[hybrid DFT (HSE06)] Cs2KAlP2 in Ibam: calculated least direct gap = 1.89 eV, calculated band gap with spin-orbit coupling = 1.89 eV
[DFT (r2SCAN)] Mg2RhPt in P4/mmm: permittivity at 633 nm (ε1) = -13, permittivity at 633 nm (ε2) = 18
[DFT (r2SCAN)] Pt2Zn in Pnma: mean Bader charge (Pt) = -0.37 e, mean Bader charge (Zn) = 0.74 e
[r2SCAN+U+rVV10] TlVHCl6 in P1: mean electron effective mass = 10.00 electron masses
[r2SCAN shifted to the HSE06 gap + spin-orbit coupling] Cs2NaLi2I5 in C2/m: refractive index at long wavelengths = 1.81, electronic permittivity = 3.29, refractive index at 589 nm = 1.86, birefringence at long wavelengths = 0.007, birefringence at 589 nm = 0.008, Abbe number = 26
[DFT (r2SCAN)] Sr2Ca3Au4 in P21/c: plasma frequency = 2.64 eV, rms Fermi velocity = 3.79 ×10⁵ m/s, resistivity times mean free path = 28.6 ×10⁻¹⁶ Ω m², lowest plasma frequency = 2.37 eV, highest plasma frequency = 2.93 eV, resistivity times mean free path along best axis = 24.4 ×10⁻¹⁶ Ω m²
[DFT (r2SCAN)] Hf3RhPd2Ga3 in P-6: bulk modulus = 163 GPa
[r2SCAN+rVV10] LiAlTeSe in Cc: electron density of states mass = 0.40 m_e, effective density of conduction states at 300 K = 6.2e+18 per cm³, distance to the next conduction band = 0.44 eV, hole mass = 1.2 m_e, hole density of states mass = 2.4 m_e, effective density of valence states at 300 K = 9.5e+19 per cm³
[r2SCAN+U] Be2FeF6 in C2/c: other spins edge below the valence band top = 1.95 eV, other spins edge above the conduction band bottom = 0.73 eV
[hybrid DFT (HSE06)] Sr4MnRuO8 in P4/mmm: sizes of the largest moments within atomic spheres (Mn) = 2.88 μB, sizes of the largest moments within atomic spheres (Ru) = 1.18 μB, sizes of the largest moments within atomic spheres (O) = 0.20 μB
[DFT (r2SCAN)] BaAu3Sn in P4/nmm: interband ε2 (3 eV) = 8.4, interband ε2 (5 eV) = 5.4
[r2SCAN+rVV10] K3GeSe3 in C2/m: elastic constant (C44) = 16.8 GPa, elastic constant (C55) = 16.2 GPa, elastic constant (C66) = 7.8 GPa, elastic constant (C15) = 5.1 GPa, elastic constant (C25) = -0.3 GPa, elastic constant (C35) = 4.0 GPa
[r2SCAN+U+rVV10] CsCu2PtCl8 in R-3: field gradient Vzz (Cs) = 8.86 ×10²¹ V/m², field gradient's asymmetry (Cs) = 0.00, quadrupole coupling size (Cs) = 0.735 MHz, highest NQR line (Cs) = 0.157 MHz, field gradient Vzz (Cu) = 8.88 ×10²¹ V/m², field gradient's asymmetry (Cu) = 0.00
[hybrid DFT (HSE06)] Li2MgPt2O6 in C2/m: calculated least direct gap = 4.01 eV, calculated band gap with spin-orbit coupling = 3.71 eV, calculated least direct gap with spin-orbit coupling = 3.89 eV
[DFT (r2SCAN)] Ga5O7(OH) in P6_3mc: electron mass (in the ab plane) = 0.27 m_e, electron mass (along c) = 0.30 m_e
[DFT (r2SCAN)] La5Ni2As in I4/mcm: states at the Fermi level per eV per atom of its element (La 5d) = 1.08, states at the Fermi level per eV per atom of its element (La 4f) = 0.11, states at the Fermi level per eV per atom of its element (Ni 3d) = 0.47, states at the Fermi level per eV per atom of its element (As 4s) = 0.031, states at the Fermi level per eV per atom of its element (As 4p) = 0.16
[r2SCAN+rVV10] RbBe2NpCl8 in R-3: electron density of states mass = 23 m_e, effective density of conduction states at 300 K = 2.7e+21 per cm³, distance to the next conduction band of its spin = 0.12 eV, distance to the conduction bottom of the other spin = 0.80 eV, hole density of states mass = 22 m_e, effective density of valence states at 300 K = 2.6e+21 per cm³
[DFT (r2SCAN)] RhPtSn in P63/mmc: shear modulus = 38.3 GPa, Young's modulus = 108 GPa, Poisson ratio = 0.41, density = 14.1 g/cm³, hydrostatic bulk modulus = 200 GPa, universal anisotropy index = 1.8
[r2SCAN+U] Rb2CuCl4·2H2O in P4_2/mnm: electrons per atom (filled shells, Rb 4p) = 6.0, band centre from the valence band top (filled shells, Rb 4p) = -8.78 eV, electrons per atom (filled shells, Cu 3d) = 9.2, band centre from the valence band top (filled shells, Cu 3d) = -3.44 eV, electrons per atom (filled shells, O 2p) = 5.1, band centre from the valence band top (filled shells, O 2p) = -4.77 eV
[r2SCAN+rVV10] Cs2MnHfSe4 in Fddd: sizes of spin moments (with spin-orbit coupling, Mn) = 4.22 μB
[DFT (r2SCAN)] Mo5Cr3 in Cmmm: plasma frequency = 6.01 eV, rms Fermi velocity = 6.24 ×10⁵ m/s, resistivity times mean free path = 8.96 ×10⁻¹⁶ Ω m², lowest plasma frequency = 5.73 eV, highest plasma frequency = 6.15 eV, resistivity times mean free path along best axis = 8.48 ×10⁻¹⁶ Ω m²
[DFT (r2SCAN)] Sr3Au3Zn2 in Cmcm: states at the Fermi level = 0.54 per eV per atom
[DFT (r2SCAN)] Y2MnAgC in P4/mmm: log moment slope with log volume = 0.73, hydrostatic bulk modulus = 92.1 GPa
[r2SCAN shifted to the HSE06 gap] BaGa4Sb2O12 in I4/m: refractive index at long wavelengths = 1.86, electronic permittivity = 3.47, refractive index at 589 nm = 1.89, birefringence at long wavelengths = 0.038, birefringence at 589 nm = 0.038, Abbe number = 47